Calculated properties

tetragonal Pt2Ta5Ti (P-4m2, tetragonal)
functional: PBEsol
near-Fermi-level density of states (DOS, window half-width ≈ 0.4 eV): 0.829 states/eV per atom

hexagonal Ru3V (P6_3/mmc, hexagonal)
functional: r2SCAN+SOC
near-Fermi-level density of states (DOS, window half-width ≈ 0.2 eV): 1.316 states/eV per atom

triclinic Bi10O12Se9Sn2 (P1, triclinic), closely spaced dopants
functional: HSE06
calculated maximum gap around the Fermi energy: 1.841 eV
calculated occupied-unoccupied gap: 1.841 eV

fcc cobalt, Sb substitutional, 1/27 substitution
functional: PBEsol
near-Fermi-level density of states (DOS, window half-width ≈ 0.4 eV): 1.121 states/eV per atom
spin polarization near the Fermi level: -58.14 %
total magnetization of the cell: 40.1 μB
largest single-site spin moment (m_max): 1.689 μB

hexagonal Ni2SnTe2 (P6_3/mmc, hexagonal), sheet, N = 2 layers
functional: r2SCAN+D3(BJ)
cleavage energy: 0.7 J m⁻²

rhombohedral IrKLi6O6 (R-3m, rhombohedral), neutral vacancy on the O sublattice, 28 atoms per supercell
functional: r2SCAN-L
near-Fermi-level density of states (DOS, window half-width ≈ 0.4 eV): 0.247 states/eV per atom
spin polarization near the Fermi level: -83.90 %
total magnetization of the cell: 4 μB
largest single-site spin moment (m_max): 1.382 μB

hexagonal HfMoN2 (P-6m2, hexagonal)
functional: r2SCAN
near-Fermi-level density of states (DOS, window half-width ≈ 0.4 eV): 0.407 states/eV per atom

La4Pt3Ag (Pmm2)
functional: optB88-vdW
near-Fermi-level density of states (DOS, window half-width ≈ 0.4 eV): 0.780 states/eV per atom